AM05 run on tetragonal NbRuCu (I4mm, tetragonal) finished: average volume per atom = 14.3 Å^3/atom
HSEsol run on orthorhombic Ag5Pt4Ni (Pmmm, orthorhombic), cell parameters taken from Co5Pt4Ni finished: theoretical energy gap = 0.00 eV
PBEsol run on tetragonal CsK2InBr4 (I4/mmm, tetragonal) finished: average volume per atom = 38.2 Å^3/atom
WC run on rhombohedral SrTl2As2 (R-3m, rhombohedral) finished: average volume per atom = 29.4 Å^3/atom
r2SCAN+D3(BJ) run on monoclinic BiBr2I (C2/m, monoclinic) finished: average electron effective mass = 0.65 m_0
r2SCAN run on trigonal NaLiZnTe2 (P3m1, trigonal), +3% biaxial strain parallel to (0001) finished: average volume per atom = 27.3 Å^3/atom
MACE-MPA-0 (machine-learned potential) run on rhombohedral Mg3Y4Sn (R-3m, rhombohedral) finished: heat of formation = -0.29 eV/atom
vdW-DF-cx run on ZrIrCuAl (P-43m) (remark: doubtful: it includes the strain energy of another functional's geometry) finished: energy difference ΔE with respect to the F-43m ordered configuration = 74.28 meV atom⁻¹
rev-vdW-DF2 run on tetragonal CH4N2Se (P4/nmm, tetragonal) finished: average volume per atom = 12.0 Å^3/atom
AM05 run on hexagonal Co2In (P63/mmc, hexagonal) finished: density of states N(E) averaged over approximately EF ± 0.2 eV = 2.035 states/eV per atom, DOS spin polarization near EF = -73.97 %, maximum atom-resolved spin moment = 1.606 Bohr magnetons
WC run on Cr4SnS8 (F-43m), spins parallel finished: magnetization M = 0.88 μ_B/atom
vdW-DF run on cubic Sr6Al2O (Fm-3m, cubic) finished: average volume per atom = 33.8 Å^3/atom